| Formula | Space group | Case | Functional | Remark | Result |
|---|---|---|---|---|---|
| Ag (silver) | Fm-3m | free-standing (111) slab, 1.42 nm thick,, 6 atomic layers thick, [1-21] transport direction, T = 300 K | RPBE on rescaled r2SCAN geometries | not checked against measurements | ballistic conductance per width 15.5 G₀/nm; ballistic conductance per cross-sectional area 0.826 ×10¹⁵ S/m²; ratio to the bulk's ballistic conductance per area 0.996; ratio to the bulk's conductivity (at the same constant relaxation time) 0.973 |
| gas-phase ion-pair formation e⁻ + GaF3(NCMe) → GaF3⁻ + MeCN⁺ + e⁻ | - | NCMe: acetonitrile | B2GP-PLYP-D3(BJ)//ωB97X-D3(BJ) | not checked against measurements | thermochemical threshold energy at 0 K 11.46 eV |
| wurtzite-type ZnO with cadmium substituted on 33.3% of the cation sites | - | 0 GPa, Zn<sub>32</sub>Cd<sub>16</sub>O<sub>48</sub> quasirandom supercell, single configuration | r2SCAN+rVV10 | - | mean Born effective charge of Zn (perpendicular to c) 2.16 e; mean Born effective charge of Zn (along c) 2.18 e; mean Born effective charge of Cd (perpendicular to c) 2.24 e; mean Born effective charge of Cd (along c) 2.28 e; mean Born effective charge of O (perpendicular to c) -2.19 e; mean Born effective charge of O (along c) -2.21 e |
| amorphous SiO<sub>2</sub> with 4.1 OH/nm² | - | reaction Mo(CO)6 → Mo(CO)5* + CO at a full inhibitor layer of acetic acid (bound by AcOH + OH* → C2H3O2* + H2O; 3.4 per nm²), less one molecule per cell,, supercell area of 1.45 nm² | r2SCAN+rVV10 | one patch of a glass that a learned potential made; the slab has a lower form | reacting Mo-O distance at the transition state 2.91 Å; reacting Mo-C distance at the transition state 3.18 Å |
| monoclinic hafnium oxide | - | Na<sub>i</sub>, Δμ<sub>i</sub> = 0 for all elements, relative to the elemental phases | r2SCAN with HSE06 band edges | a lower state may be missing; not checked against measurements | formation energy with Fermi level in mid gap 1.14 eV; most stable charge with Fermi level in mid gap 1 e |
| clean (110)-oriented RuAl surface | - | surface Ru atom (bonded to H, 6 Al and 4 Ru; level with the adsorbate-free surface's top heavy atom) beside intact adsorbed Ru(EtCp)2, coverage = 1.00/nm2 | r2SCAN ΔSCF on r2SCAN+rVV10 geometries | its lab check passed, but had no case like this; partly dissociated, with a bond stretched by over 18%; at best metastable, as a reacted form is lower | core-level Ru 3d5/2 binding-energy shift (relative to the substrate's own line) -0.05 eV; initial-state part of the Ru 3d5/2 shift (relative to the substrate's own line) 0.00 eV; final-state (screening) part of the Ru 3d5/2 shift (relative to the substrate's own line) -0.05 eV |
| TiN(100) (bare) versus OH-terminated a-SiO<sub>2</sub> at 4.1 per nm² | - | initial uptake of dicarbonyl(methylcyclopentadienyl)(nitrosyl)molybdenum after the inhibitor butanethiol (100 Pa; a layer with a one-molecule gap in each cell wherever it stays), 10 Pa precursor partial pressure | transition-state theory on r2SCAN+rVV10 (no better than guessing on published processes) | this method missed its lab check on sticking probabilities; first steps on ideal surfaces, not a film's selectivity; one patch of a glass that a learned potential made; the slab has a lower form; this approach missed its lab check on selectivity; uptake on TiN(100) is rough | log10 of the uptake rate on TiN(100) over that on SiO2 (150 °C) -9.6; log10 of the uptake rate on TiN(100) over that on SiO2 (250 °C) -8.5 |
| single gas-phase pair of neutral H and Bi atoms | - | lowest state found, referenced to the free atoms | scalar-relativistic LDA | not checked against measurements; lacks spin-orbit coupling, which matters here | interaction energy (1.1 Å apart) 5.758 eV; interaction energy (1.2 Å apart) 2.327 eV; interaction energy (1.3 Å apart) 0.107 eV; interaction energy (1.4 Å apart) -1.301 eV; interaction energy (1.5 Å apart) -2.161 eV |
| a Si dangling bond (backed by two Si and one O) with added H near the interface of Al2O3 on Si(001) | - | 0.6 Å into the Si from interface 1, the upper (001) face of Si against Al2O3 | HISS | one site in one model; shallow levels aren't counted; a lower structure may be missing | stable charge across the gap of Si 0.00 e |
| Si monovacancy near the SiO<sub>2</sub>/Si(001) interface (model 3) | - | site bonded to 2 O + 2 Si, 0.6 Å into Si from interface 2 | TASK | one site in one model; shallow levels aren't counted; includes a wider rearrangement of the stack | stable charge across the gap of Si 0.00 e |
| amorphous In-Ga-Zn oxide (In:Ga:Zn = 10:1:1) | - | O atom (bonded to 4 In; 3.49 Å from the defect) at interstitial H (charge -1; as a hydroxyl; nearest metals In at 2.6 Å, Ga at 2.7 Å, In at 2.7 Å, In at 3.1 Å and Zn at 3.2 Å) | DFT-r2SCAN | not checked against measurements; a learned potential made the glass; metals trap two of the electrons, and in HSE06 such forms are almost never as stable as charge +1; includes a lasting rearrangement of the glass; without the cell's charged background, about 0.2 eV higher per unit of positive charge; with the core hole its sign may differ | initial-state O 1s binding-energy shift (relative to its element's mean in the defect-free film) 0.02 eV; initial-state O 1s binding-energy shift (relative to the same atom without the defect) 0.05 eV |
| one Ag atom on a substrate-free 1T-PtS<sub>2</sub> single layer with an isolated S vacancy in the upper atomic plane of S | - | landing site when arriving from above | r2SCAN+rVV10 | - | Bader charge of Ag 0.35 e; Hirshfeld moment of Ag 0.06 μB; net spin moment 1 μB; shortest Ag-Pt distance 2.66 Å |
| aqueous [Ce(HO2)3(H2O)3] | - | roughly tricapped trigonal prismatic, doublet, ligand bound by 3 O and 3 OH, protonated at coordinated O ×3; ligand, in any protonation state: peroxide | B3LYP-D4/C-PCM with no outer waters | - | shortest bond length from Ce to the ligand's O 2.368 Å; longest bond length from Ce to the ligand's O 2.388 Å; shortest bond length from Ce to the ligand's OH 2.594 Å; longest bond length from Ce to the ligand's OH 2.608 Å; shortest bond length from Ce to water 2.631 Å; longest bond length from Ce to water 2.660 Å |
| the gas-phase oxidative addition PtCl2(CO) + SiH2Cl2 → Pt(SiH2Cl)Cl3(CO) | - | - | transition-state theory with Eckart tunneling on CCSD(T)//ωB97X-D3(BJ) | the same calculation in ωB97M-V missed its lab check on rates; part of the path wasn't followed, so the barrier may be higher; overstated, as the saddle lies below the reactants; may be far slower at low pressure; its basis overbinds saddles with such heavy atoms, so the barrier is probably too low | log10 of the rate constant in cm³ molecule⁻¹ s⁻¹ (100 °C, high-pressure limit) -12.7; log10 of the rate constant in cm³ molecule⁻¹ s⁻¹ (200 °C, high-pressure limit) -13.3; log10 of the rate constant in cm³ molecule⁻¹ s⁻¹ (300 °C, high-pressure limit) -13.6; log10 of the rate constant in cm³ molecule⁻¹ s⁻¹ (400 °C, high-pressure limit) -13.9 |
| rupture of the Si–N linkage of Si(OH)<sub>3</sub>-N(SiH<sub>3</sub>)<sub>2</sub>, a molecular model of silicon nitride, by HF together with HCl in aqueous medium | - | associative mechanism, 3 additional explicit waters, preformed etchant complex at 1 mol/L | ωB97M-V/SMD//B3LYP-D4 | this method missed its lab check; the change with temperature is unreliable; ωB97M-V's Si-N barriers are far below those from measured etch rates | Gibbs energy barrier at 80 °C (largest rise from the reactants or any minimum reached first) 61.0 kJ/mol; log10 of the Eyring rate per bond in s⁻¹ (80 °C, 1 mol/L of preassociated etchant) 3.8 |
| amorphous In-Ga-Zn oxide (In:Ga:Zn = 2:2:1) | - | O atom (bonded to 2 In and 1 Ga; 3.36 Å from the defect) at interstitial H (charge +1; as a hydroxyl; nearest metals In at 2.3 Å, Ga at 2.6 Å, In at 2.6 Å, In at 2.7 Å and Ga at 2.9 Å) | LAK on r2SCAN geometries | such values missed their lab check; a learned potential made the glass | quadrupole coupling C_Q of ¹⁷O 4.99 MHz |